First-principles data

a-SiO2 (4.1 OH/nm²), band of the antisymmetric Si-C stretch of CH3 bonded to Si (mixed with the rock of CH3 bonded to Si; skeletal bend at Si bonded to two C, N and O; one mode per cell) at the reacting site after the step O-H* + SiMe3(NC4H8) → O-SiMe2(NC4H8)* + CH4, 1.5 nm² cell | rev-vdW-DF2 (remark: not checked against measurements; one small patch, and a learned potential made the glass; the product may have lower forms) | infrared intensity I⊥ (per cell, field perpendicular to the surface plane): 0.3 km/mol